Computed values

tetragonal CsRb(SeH)2 (I4/m) was studied in r2SCAN+rVV10, where its E_form equals -0.86 eV atom⁻¹.
hexagonal Lu5Zr3Ni16As12 (P-62m) was studied in r2SCAN, where its E_form equals -0.85 eV atom⁻¹.
cubic YbCu3Mn4O12 (Im-3) was studied in r2SCAN+U, where its E_form equals -1.79 eV atom⁻¹.
orthorhombic KSF5 (Pnma) was studied in r2SCAN, where its E_form equals -2.13 eV atom⁻¹.
C10H7ClN4O7 (P-1) was studied in r2SCAN+rVV10, where its E_form equals -0.30 eV atom⁻¹.
hexagonal Ta3SiS6 (P6_3/mcm) was studied in r2SCAN, where its E_form equals -1.02 eV atom⁻¹.
tetragonal YPd5Sb (P4/mmm) was studied in r2SCAN, where its E_form equals -0.71 eV atom⁻¹.
orthorhombic CeMgN2 (Pnma) was studied in r2SCAN, where its E_form equals -1.32 eV atom⁻¹.